Simulation summary

When MgZrPd in P6̄2m is calculated with r2SCAN, the bulk modulus is 109 GPa.
We ran MACE-MPA-0 (machine-learned potential) on BaIr₂Sn₅ in Immm and found that its bulk modulus is 64 GPa.
We ran HSE06 on Nb₆MoPd in Cmmm (at 12 GPa) and found that its calculated bandgap is 0.00 eV.
When PtMoTe₄ in C2/m is calculated with r2SCAN+rVV10, the average distance from the Te site to its 3 nearest neighbors is 2.717 Å.
We ran r2SCAN on CaZn₂O₃ in Immm (at 15 GPa) and found that its calculated bandgap is 2.01 eV.
When ScSiS₃ in P3̄1m is calculated with r2SCAN+D3(BJ), the bulk modulus is 35 GPa.
When Ba₂NiCuAs₂ in P6̄m2 is calculated with MACE-MPA-0 (machine-learned potential), the softest optical mode frequency at q = 0 (negative if unstable) is 69.95 1/cm.
We ran GW (G₀W₀@PBEsol) on C₈H₈N₂O₂ in C2/c (at 3 GPa) and found that its calculated min. direct gap is 4.351 eV.